{"formula": "Ti₂Ru₃P₂", "sg": "R3m", "xc": "PBEsol", "remark": "without LO-TO splitting", "highest optical phonon frequency at Γ [cm⁻¹]": 329}
{"formula": "CdBe3S3Se", "sg": "Pmm2", "xc": "PBEsol", "formation energy per atom [eV/atom]": -0.85}
{"formula": "Ta₅W", "sg": "P3̄m1", "case": "16 GPa", "xc": "vdW-DF3-opt2", "density of states N(E) averaged over approximately E_F ± 0.2 eV [states/eV per atom]": 1.029}
{"formula": "Co₄Ti₃Fe", "sg": "Im3̄m", "xc": "HSE06", "remark": "doubtful: it includes the strain energy of another functional's geometry", "formation energy per atom [eV/atom]": -0.47}
{"formula": "ordered AlP₀.₆Sb₀.₄", "sg": "R3m", "case": "(101̄0) plane strained biaxially by -4.5%, remaining dimensions unchanged", "xc": "PBEsol", "E_strained − E_unstrained [meV/atom]": 52.52, "mean in-plane stress σ_∥ (positive = tensile) [GPa]": -8.240}
{"formula": "NaBaSF", "sg": "P4/nmm", "xc": "PBEsol", "lowest zone-center optical phonon frequency (negative if imaginary) [cm⁻¹]": 70.43, "average high-frequency dielectric constant": 3.823, "long-wavelength index of refraction (isotropic average)": 1.955, "signed birefringence (n_ε − n_ω)": -0.082}
{"formula": "Ba2LiO3", "sg": "Immm", "xc": "r2SCAN", "density ρ [g/cc]": 5.302, "mean nearest-neighbour distance [Å]": 2.287, "unit cell dimension a [Å]": 3.739, "unit-cell parameter b [Å]": 4.048, "c [Å]": 13.64, "⟨d_NN⟩ (Li site, 4-fold coordination) [Å]": 2.085}
{"formula": "ordered Sn₀.₅Ge₀.₅S₀.₂₅Se₀.₇₅", "sg": "R3m", "xc": "PBEsol", "remark": "doubtful: it relaxed to a cell whose proportions differ from the given one's by over 8%", "lowest zone-center optical phonon frequency (negative if imaginary) [cm⁻¹]": 22.82}
{"formula": "ScCd3AlO6", "sg": "R3m", "case": "at 12 GPa", "xc": "HSE06", "calculated bandgap energy [eV]": 2.11}
{"formula": "Pb₃ZnSn₂S₆", "sg": "C2/m", "case": "using the Pb₃CdSn₂S₆ cell parameters", "xc": "HSE06", "calculated bandgap energy [eV]": 0.93}
{"formula": "KScCdF₆", "sg": "P312", "xc": "mBEEF", "average electron effective mass [m_e]": 0.73}
{"formula": "MgZn3S3Se", "sg": "Amm2", "case": "-3% biaxial strain in the (001) plane", "xc": "r2SCAN", "calculated min. direct gap [eV]": 2.464}
{"formula": "HfSeH2", "sg": "R3m", "case": "-1.5% biaxial strain in the (0001) plane", "xc": "HSE06", "volume [Å³ per atom]": 11.6}
{"formula": "MgHfIrZn", "sg": "F4̄3m", "xc": "PBEsol", "lowest zone-center optical phonon frequency (negative if imaginary) [cm⁻¹]": 102.9, "electron-phonon mass enhancement parameter λ": 0.504, "average distance an electron travels between collisions at 300 K [nm]": 4.030}
{"formula": "SrSF", "sg": "C2/m", "xc": "SOGGA", "lowest zone-center optical phonon frequency (negative if imaginary) [cm⁻¹]": 95.02, "average high-frequency dielectric constant": 3.912, "long-wavelength index of refraction (isotropic average)": 1.978}
{"formula": "Mg3HgS4", "sg": "P-43m", "xc": "PBEsol", "formation energy per atom [eV/atom]": -1.10}
{"formula": "ZnHg3Se2Te2", "sg": "Cmm2", "xc": "PBEsol", "remark": "without LO-TO splitting", "highest optical phonon frequency at Γ [cm⁻¹]": 194}
{"formula": "Sc4P3S", "sg": "Cmmm", "xc": "r2SCAN", "volume [Å³ per atom]": 18.5}
{"formula": "LaCu2Zn2", "sg": "I4/mmm", "case": "+1% biaxial strain in the (110) plane", "xc": "AM05", "volume [Å³ per atom]": 17.7}
{"formula": "GaAl2BN4", "sg": "I-42m", "case": "at 9 GPa", "xc": "HSE06", "calculated min. direct gap [eV]": 4.394}
{"formula": "ZnGa₂Te₂Se₂", "sg": "C2", "xc": "N12", "transverse elastic wave velocity in the polycrystal [km s⁻¹]": 2.049, "θ_D from elastic constants [K]": 225.1}
{"formula": "AgHg₂I₅", "sg": "P1", "xc": "MACE-MPA-0+D3(BJ) (machine-learned potential)", "bulk modulus K [GPa]": 10}
{"formula": "Al3PBiSb", "sg": "P3m1", "xc": "PBEsol", "bulk modulus K [GPa]": 55}
{"formula": "ordered PdTeI₁.₅Br₀.₅", "sg": "Pm", "xc": "rVV10", "remark": "doubtful: the cell and its end members may not have kept one structure", "E_mix (ref. PdTeI₂ and PdTeBr₂, both P21/m) [meV/atom]": 7.049}